ωB97M-V//ωB97X-D3(BJ) gives the gas-phase ligand exchange Cu(iPr-amd) + BH3 → CuH + BH2N(C(CH3)(NCH(CH3)2))(CH(CH3)2) (iPr-amd: N,N'-diisopropylacetamidinate) (remark: not checked against measurements) a heat of reaction ΔH at 298 K of -96.1 kJ mol⁻¹, a reaction Gibbs energy ΔrG at 100 °C and 1 bar of -94.2 kJ mol⁻¹, a reaction Gibbs energy ΔrG at 200 °C and 1 bar of -93.4 kJ mol⁻¹, a reaction Gibbs energy ΔrG at 300 °C and 1 bar of -92.6 kJ mol⁻¹ and a reaction Gibbs energy ΔrG at 400 °C and 1 bar of -91.7 kJ mol⁻¹.

LDA gives Lu-doped layered hexagonal AlN (33.3% of cation sites, layers held flat) (εxx = εyy = +2% referred to the wurtzite phase's (0001) plane, one SQS realization, Al32Lu16N48) (remark: not checked against measurements) an a of 3.356 Å and a unit-cell dimension along the c axis of 4.507 Å.

r2SCAN + spin-orbit coupling + Boltzmann transport with a constant relaxation time gives hexagonal Lu5NiPb3 in P6_3/mcm (at the r2SCAN equilibrium geometry) (remark: the same calculation in r2SCAN missed its lab check on Hall coefficients for a constant mean free path) an ordinary RH (B ∥ a, B → 0, 295 K) of -3.88 ×10⁻¹⁰ m³/C, an ordinary part of the weak-field Hall coefficient at 295 K for H//c (RH < 0 if electron-like) of -5.42 ×10⁻¹⁰ m³/C and an ordinary RH at 295 K (low-field limit, directional average, negative if electron-like) of -4.40 ×10⁻¹⁰ m³/C.

optB88-vdW//rev-vdW-DF2 gives the elementary step SiH2Br* + * → SiH2* + Br* on tetragonal WSi2(112) with Si termination (remark: not checked against measurements) a reaction energy E_rxn, non-interacting separate adsorbates of -0.46 eV.

PBE0-D3(BJ) predicts that gaseous AuI has an Au-L bond length (L bound through I) of 2.487 Å, an IAO partial charge of the central Au atom of 0.27 e and a q(Au) of the central atom from Bader analysis of 0.11 e.

scalar-relativistic CCSD(T) predicts that the boron–bromine neutral-atom pair in isolation (lowest state identified, spin-unrestricted SCF) (remark: unlike r2SCAN's) has a N↑ − N↓ at 0.7 Å separation of 0.00.

ωB97M-V/SMD//B3LYP-D4 with 12 explicit outer waters and a learned potential's vibrations predicts that the aqueous conversion of [Y(OH)4(H2O)2]⁻ (octahedral, singlet) to [Y(OH)4(H2O)]⁻ (trigonal bipyramidal, singlet) (balanced by liquid water) (remark: not checked against measurements; unsure by about 10 kJ/mol) has a standard Gibbs free energy change at 25 °C of 23.0 kJ mol⁻¹.

r2SCAN+rVV10 gives a C atom (bonded to 3 H and Si; one of 2 alike) of gaseous dimethylsilane (SiH2Me2) (isolated, in vacuum) an interatomic distance between bonded C and H atoms of 1.09 Å and an interatomic distance between bonded C and Si atoms of 1.87 Å.